DFT (r2SCAN) gives amorphous indium gallium zinc oxide (In:Ga:Zn = 1:2:1 in atomic ratio) with interstitial hydrogen (-1 charge state, OH with O bonded to Ga×2 (1.88/1.98 Å), d(H···O) = 1.94 Å to the next O) (remark: a learned potential made the glass; this method's wavenumbers just missed their lab check) an ω(O-H), harmonic stretch of 3662 cm^-1, a r(O–H) of 0.969 angstrom and a Bader charge of H of 0.59 e.

DFT (r2SCAN) predicts that amorphous indium gallium zinc oxide (In:Ga:Zn = 2:1:3 in atomic ratio) with interstitial hydrogen (charge state q = -1, hydroxyl with r(O–Zn) = 2.05, 2.13 Å, r(O–In) = 2.29 Å and r(H···O) = 2.56 Å to the next O) (remark: a learned potential made the glass; this method's wavenumbers just missed their lab check) has an ω(O-H), harmonic stretch of 3733 cm^-1, a r(O–H) of 0.967 angstrom and a Bader charge of H of 0.57 e.